{"formula": "WCrSi4", "sg": "C2/m, no. 12", "xc": "SevenNet-l3i5 (machine-learned potential)", "V/N [Å^3/atom]": 13.0}
{"formula": "TiNbO4", "sg": "Cmmm, no. 65", "xc": "DFT-PBE", "V/N [Å^3/atom]": 11.3}